Simulation summary

HSE06 predicts that Rb3LiMn2Br9 (P-3m1) has a theoretical band gap of 0.0 eV.

HSE06 predicts that Tl3SBr (C2/m, no. 12) has a theoretical band gap of 1.0 eV.

HSE06 gives Ca4MgTe5 (R-3m, no. 166) a theoretical band gap of 2.3 eV.

GW (G0W0@r2SCAN) predicts that SrCaSi2P4 (I-4) has a theoretical band gap of 2.3 eV.

r2SCAN gives V5Rh6Ge (Immm, no. 71) a theoretical band gap of 0.0 eV.

HSE06 predicts that C8H4ClN2OTl (P21/c, no. 14) has a theoretical band gap of 3.5 eV.

HSE06 predicts that Cs2RuCl6 (cesium hexachlororuthenate(IV)) (Fm-3m, no. 225) has a theoretical band gap of 1.7 eV.

r2SCAN predicts that La2Pd9Sn4 (P-3m1, no. 164) has a theoretical band gap of 0.0 eV.

r2SCAN gives Tl2Ag2ZrS4 (C2/m, no. 12) a theoretical band gap of 1.0 eV.

r2SCAN+rVV10 predicts that CsPbGaSe3 (Cmcm, no. 63) has a theoretical band gap of 1.0 eV.

HSE06 gives NaAcPdO3 (Immm, no. 71) a theoretical band gap of 1.8 eV.

HSE06 gives C9H9N3O5 (P21, no. 4) a theoretical band gap of 3.2 eV.

HSE06 predicts that Ba2SeS (R-3m) has a theoretical band gap of 2.9 eV.

HSE06 predicts that Cs4Mn2PdF12 (I41/amd, no. 141) has a theoretical band gap of 3.6 eV.

HSE06 predicts that Ca11Si4O18S (I4/mmm, no. 139) has a theoretical band gap of 5.0 eV.

HSE06 gives CoTiI6 (C2/m, no. 12) a theoretical band gap of 1.6 eV.

HSE06 predicts that KPb2YBr8 (P2/m, no. 10) has a theoretical band gap of 3.9 eV.

HSE06 predicts that LuMg2MnH8 (P-3m1, no. 164) has a theoretical band gap of 2.5 eV.

r2SCAN gives ScRhPtCu (F-43m, no. 216) a theoretical band gap of 0.0 eV.

r2SCAN+rVV10 predicts that RbKReBr6 (P-31c, no. 163) has a theoretical band gap of 1.9 eV.

r2SCAN gives CaMnRhAs2 (I-4m2) a theoretical band gap of 0.0 eV.

r2SCAN+rVV10 predicts that MnTa2S6 (P-1, no. 2) has a theoretical band gap of 0.1 eV.

HSE06 gives SbS2 (P21, no. 4) a theoretical band gap of 1.7 eV.

HSE06 gives Na3AlB4O9 (P21/m, no. 11) a theoretical band gap of 6.8 eV.